[r2SCAN meta-GGA] LiBe₂(BO₃)F₂ (space group P2₁): theoretical density = 2.16 g/cm³, energy relative to competing phases = 56 meV atom⁻¹, E_coh = 5.84 eV/atom